First-principles data

AgMg$_2$InS$_4$ [#121], F substituting for S, in the growth that favours it most / r2SCAN with HSE06 band edges (remark: further charges may be stable) / formation energy at the VBM for charge state +1: 0.21 eV / formation energy at the VBM for charge state 0: 2.09 eV / formation energy at the VBM for charge state -1: 3.93 eV
cubic perovskite STO, vacancy on the O sublattice, in the growth that favours it most / r2SCAN with HSE06 band edges (remark: further charges may be stable; The perfect crystal gains by a distortion that a defect or a carrier set off in another calculation, so it is probably unstable at 0 K, and these numbers are for the undistorted form) / formation energy at the VBM for charge state +2: -6.46 eV / formation energy at the VBM for charge state +1: -3.13 eV / formation energy at the VBM for charge state 0: 0.21 eV
MgZnS$_2$ [#26], vacancy on the S sublattice, site 2a at 0 0.17 0.39, in the growth that favours it most / r2SCAN with HSE06 band edges / formation energy at the VBM for charge state +2: -1.88 eV / formation energy at the VBM for charge state +1: 0.54 eV / formation energy at the VBM for charge state 0: 2.53 eV / formation energy at the VBM for charge state -1: 5.92 eV / formation energy at the VBM for charge state -2: 9.67 eV
Sc$_2$S$_3$ (scandium(III) sulfide) [#70], vacancy on the Sc sublattice, site 16g at 0.12 0.12 0.38, in the growth that favours it most / r2SCAN with HSE06 band edges / formation energy at the VBM for charge state +1: 1.78 eV / formation energy at the VBM for charge state 0: 2.99 eV / formation energy at the VBM for charge state -1: 3.35 eV / formation energy at the VBM for charge state -3: 5.26 eV
AgP$_{15}$ [#2], Se substituting for P, site 2i at 0.37 0.55 0.63, in the growth that favours it most / r2SCAN+rVV10 with HSE06 band edges / formation energy at the VBM for charge state +1: -0.52 eV / formation energy at the VBM for charge state 0: 0.59 eV / formation energy at the VBM for charge state -1: 1.82 eV
Mg2V2O7 [P-1], O vacancy, site 2i at 0.32 0.26 0.23, in the growth that favours it most / r2SCAN with HSE06 band edges (remark: further charges may be stable) / formation energy at the VBM for charge state +2: -4.17 eV / formation energy at the VBM for charge state +1: -1.46 eV
BeSnP$_2$ [#122], interstitial P, in the growth that favours it most / r2SCAN with HSE06 band edges / formation energy at the VBM for charge state +2: 2.74 eV / formation energy at the VBM for charge state +1: 2.23 eV / formation energy at the VBM for charge state 0: 3.64 eV / formation energy at the VBM for charge state -1: 4.63 eV
tetragonal lanthanum oxyfluoride, vacancy on the O sublattice, in the growth that favours it most / r2SCAN with HSE06 band edges (remark: further charges may be stable) / formation energy at the VBM for charge state +2: -7.47 eV / formation energy at the VBM for charge state +1: -3.91 eV / formation energy at the VBM for charge state 0: 0.81 eV / formation energy at the VBM for charge state -1: 6.28 eV